formula  symmetry  functional  result
Sc<sub>8</sub>As<sub>3</sub>SeS<sub>4</sub>  R-3m, #166  r2SCAN  nearest neighbours (Sc–S) 2.60 Å; nearest neighbours (Sc–As) 2.68 Å; nearest neighbours (Sc–Se) 2.75 Å
tetragonal Ga4 Tb1 Ti2  No. 139  r2SCAN  nearest neighbours (Ga–Ga) 2.59 Å; nearest neighbours (Ti–Ti) 2.77 Å; nearest neighbours (Tb–Ga) 2.89 Å
C<sub>13</sub>H<sub>10</sub>ClI<sub>2</sub>N  C2/c, #15  r2SCAN+rVV10  nearest neighbours (H–N) 1.04 Å; nearest neighbours (C–H) 1.08 Å; nearest neighbours (C–N) 1.35 Å; nearest neighbours (C–C) 1.37 Å; nearest neighbours (H–Cl) 2.04 Å; nearest neighbours (I–I) 2.79 Å
Cu<sub>2</sub>Mo(NH<sub>3</sub>)<sub>4</sub>(CN)<sub>8</sub>  Fdd2, #43  r2SCAN+rVV10  nearest neighbours (N–H) 1.02 Å; nearest neighbours (C–N) 1.16 Å; nearest neighbours (Cu–N) 1.95 Å; nearest neighbours (Mo–C) 2.12 Å
LiGaSnSe4  I-4  r2SCAN+rVV10  nearest neighbours (Ga–Se) 2.41 Å; nearest neighbours (Sn–Se) 2.54 Å; nearest neighbours (Li–Se) 2.55 Å
Na<sub>4</sub>Sr<sub>3</sub>P<sub>4</sub>  Immm, #71  r2SCAN  nearest neighbours (P–P) 2.30 Å; nearest neighbours (Na–P) 2.81 Å; nearest neighbours (Sr–P) 3.16 Å
AcAl3(BO3)4  R32  r2SCAN  nearest neighbours (B–O) 1.36 Å; nearest neighbours (Al–O) 1.84 Å; nearest neighbours (Ac–O) 2.47 Å
Na<sub>3</sub>AlCr<sub>2</sub>Se<sub>6</sub>  C2/m, #12  r2SCAN  nearest neighbours (Al–Se) 2.57 Å; nearest neighbours (Cr–Se) 2.57 Å; nearest neighbours (Na–Se) 2.96 Å
RaGa(BO<sub>3</sub>)F<sub>2</sub>  P6<sub>3</sub>/m, #176  r2SCAN  nearest neighbours (B–O) 1.37 Å; nearest neighbours (Ga–O) 1.86 Å; nearest neighbours (Ga–F) 1.96 Å; nearest neighbours (Ra–F) 2.90 Å
Y2TeSe  P63/mmc  r2SCAN+rVV10  nearest neighbours (Y–Se) 2.83 Å; nearest neighbours (Y–Te) 3.12 Å
RbFePuSe3  P21/m  r2SCAN+rVV10  nearest neighbours (Fe–Se) 2.42 Å; nearest neighbours (Pu–Se) 2.88 Å; nearest neighbours (Rb–Se) 3.42 Å
Pd<sub>9</sub>BiSb<sub>2</sub>  P4/mmm, #123  r2SCAN  nearest neighbours (Pd–Sb) 2.82 Å; nearest neighbours (Pd–Pd) 2.83 Å; nearest neighbours (Pd–Bi) 2.87 Å
PdSeF<sub>6</sub>  R-3, #148  r2SCAN  nearest neighbours (Se–F) 1.94 Å; nearest neighbours (Pd–F) 2.17 Å
Y<sub>2</sub>Pd<sub>3</sub>PtGa<sub>4</sub>  P-4m2, #115  r2SCAN  nearest neighbours (Pd–Ga) 2.44 Å; nearest neighbours (Pt–Ga) 2.51 Å; nearest neighbours (Y–Pd) 3.13 Å
CaCuMg<sub>6</sub>O<sub>8</sub>  P4/mmm, #123  r2SCAN  nearest neighbours (Cu–O) 1.97 Å; nearest neighbours (Mg–O) 2.04 Å; nearest neighbours (Ca–O) 2.17 Å
Cu3MnV4O14  P1  r2SCAN+U  nearest neighbours (V–O) 1.65 Å; nearest neighbours (Cu–O) 1.89 Å; nearest neighbours (Mn–O) 2.02 Å
Sc4RhIr2  R-3m  r2SCAN  nearest neighbours (Sc–Ir) 2.74 Å; nearest neighbours (Sc–Rh) 2.79 Å
LiAgAl2Se4  I-4  r2SCAN  nearest neighbours (Al–Se) 2.40 Å; nearest neighbours (Li–Se) 2.56 Å; nearest neighbours (Ag–Se) 2.66 Å
CsBrO4  I41/amd  r2SCAN  nearest neighbours (Br–O) 1.62 Å; nearest neighbours (Cs–O) 3.16 Å
Ra<sub>2</sub>SrPoO<sub>6</sub>  R-3, #148  r2SCAN  nearest neighbours (Po–O) 2.05 Å; nearest neighbours (Sr–O) 2.42 Å; nearest neighbours (Ra–O) 2.89 Å
Tl<sub>2</sub>BaO<sub>2</sub>  R-3m, #166  r2SCAN+rVV10  nearest neighbours (Tl–O) 2.61 Å; nearest neighbours (Ba–O) 2.67 Å
RbKGeBr4  I4mm  r2SCAN+rVV10  nearest neighbours (Ge–Br) 2.70 Å; nearest neighbours (K–Br) 3.24 Å; nearest neighbours (Rb–Br) 3.32 Å
Ga<sub>2</sub>GeTe<sub>4</sub>  I-4, #82  r2SCAN+rVV10  nearest neighbours (Ga–Te) 2.63 Å; nearest neighbours (Ge–Te) 2.91 Å
Sc<sub>2</sub>MnGeC  P4/mmm, #123  r2SCAN  nearest neighbours (Mn–C) 1.99 Å; nearest neighbours (Sc–C) 2.24 Å; nearest neighbours (Sc–Ge) 3.00 Å
YPS4  P-1  r2SCAN+rVV10  nearest neighbours (P–S) 2.00 Å; nearest neighbours (Y–S) 2.71 Å
Sc<sub>3</sub>Zn  P6<sub>3</sub>/mmc, #194  r2SCAN  nearest neighbours (Sc–Sc) 3.02 Å; nearest neighbours (Sc–Zn) 3.07 Å
VMnFeAl  F-43m, #216  r2SCAN  nearest neighbours (Mn–Al) 2.59 Å; nearest neighbours (V–Fe) 2.59 Å; nearest neighbours (V–Mn) 2.59 Å
V<sub>2</sub>CrMn  Fm-3m, #225  r2SCAN  nearest neighbours (V–Cr) 2.54 Å; nearest neighbours (V–Mn) 2.54 Å
Mg<sub>5</sub>MnI<sub>12</sub>  C2/m, #12  r2SCAN+U+rVV10  nearest neighbours (Mg–I) 2.92 Å; nearest neighbours (Mn–I) 2.92 Å
monoclinic Ba2 Ce1 Co2 O6  No. 12  r2SCAN+U  nearest neighbours (Co–O) 1.83 Å; nearest neighbours (Ce–O) 2.25 Å; nearest neighbours (Ba–O) 2.69 Å
Tl<sub>2</sub>GaVCl<sub>6</sub>  P-1, #2  r2SCAN+U+rVV10  nearest neighbours (V–Cl) 2.39 Å; nearest neighbours (Ga–Cl) 2.85 Å; nearest neighbours (Tl–Cl) 3.20 Å
AuSbTe  P2<sub>1</sub>/c, #14  r2SCAN+rVV10  nearest neighbours (Au–Sb) 2.68 Å; nearest neighbours (Au–Te) 2.74 Å